| formula | space group | system | functional | remark | result |
|---|---|---|---|---|---|
| hexagonal WN | P-6m2, hexagonal | (0001) biaxial strain, ε = -1% | PBEsol | - | electronic DOS in a window of about ±0.2 eV centered on the Fermi energy 0.490 states/eV per atom; mean carrier speed at the Fermi energy 7.412 10⁵ m/s; energy difference ΔE with respect to the unstrained lattice 4.629 meV per atom; half-trace of the in-plane stress tensor (compression negative) -7.481 GPa |
| MnCoPd3Ni3 | P-4m2, tetragonal | (001) biaxial strain, ε = +1% | PBE | - | electronic DOS in a window of about ±0.2 eV centered on the Fermi energy 0.994 states/eV per atom; spin polarisation in the vicinity of the Fermi level -68.03 %; largest local magnetic moment (spin contribution) 3.509 μ_B |
| IrNiGe2 | Pmn21 | - | SCAN | - | electronic DOS in a window of about ±0.2 eV centered on the Fermi energy 0.178 states/eV per atom |
| SbGe2BiSe5 | P3m1, trigonal | - | rev-vdW-DF2 | - | electronic DOS in a window of about ±0.2 eV centered on the Fermi energy 0.126 states/eV per atom |
| B2 MgY | - | - | PBE | - | electronic DOS in a window of about ±0.2 eV centered on the Fermi energy 1.234 states/eV per atom; mean carrier speed at the Fermi energy 2.944 10⁵ m/s |
| TiPdSi4 | Amm2 | on the lattice of TiNiSi4 | LDA | - | electronic DOS in a window of about ±0.2 eV centered on the Fermi energy 0.564 states/eV per atom |
| HfN | P6_3mc, hexagonal | - | r²SCAN+rVV10 | - | electronic DOS in a window of about ±0.2 eV centered on the Fermi energy 0.694 states/eV per atom; mean carrier speed at the Fermi energy 3.766 10⁵ m/s |
| BaRu2P2 | I4/mmm | on the lattice of BaFe2P2 | PBEsol | - | electronic DOS in a window of about ±0.2 eV centered on the Fermi energy 0.425 states/eV per atom; Drude plasma energy ħω_p averaged over directions 3.770 eV; ab-plane unscreened plasma frequency 4.334 eV; Drude ħω_p (c-axis component) 2.249 eV; ρ_0λ averaged over transport directions 17.32 10⁻¹⁶ Ω m²; ab-plane ρ × λ 13.27 10⁻¹⁶ Ω m² |
| InGa3N3Sb | P3m1, trigonal | - | rev-vdW-DF2 | - | electronic DOS in a window of about ±0.2 eV centered on the Fermi energy 0.133 states/eV per atom |
| Ge | Ia-3 | - | r²SCAN | - | electronic DOS in a window of about ±0.2 eV centered on the Fermi energy 0.132 states/eV per atom |
| CrSi2 | I4/mmm, tetragonal | - | r²SCAN | doubtful | electronic DOS in a window of about ±0.2 eV centered on the Fermi energy 0.057 states/eV per atom |
| Cd3Zn2S5 | I4/mmm, tetragonal | - | LDA | doubtful | electronic DOS in a window of about ±0.2 eV centered on the Fermi energy 0.106 states/eV per atom |
| TiNbC | P3m1, trigonal | (0001) biaxial strain, ε = -1.5% | r²SCAN | - | electronic DOS in a window of about ±0.2 eV centered on the Fermi energy 0.913 states/eV per atom; mean carrier speed at the Fermi energy 2.725 10⁵ m/s |
| FeSb2 | I4/mcm | -1% uniaxial strain along [001] | PBEsol | - | electronic DOS in a window of about ±0.2 eV centered on the Fermi energy 0.833 states/eV per atom; largest local magnetic moment (spin contribution) 1.477 μ_B; energy difference ΔE with respect to the unstrained lattice 0.908 meV per atom; σ (uniaxial, tension positive) -1.611 GPa |
| Zr2CS MAX phase | - | - | rSCAN | - | electronic DOS in a window of about ±0.2 eV centered on the Fermi energy 0.189 states/eV per atom |
| TiWN2 | P-6m2 | at 7.5 GPa | LAK | - | electronic DOS in a window of about ±0.2 eV centered on the Fermi energy 0.301 states/eV per atom; mean carrier speed at the Fermi energy 2.171 10⁵ m/s |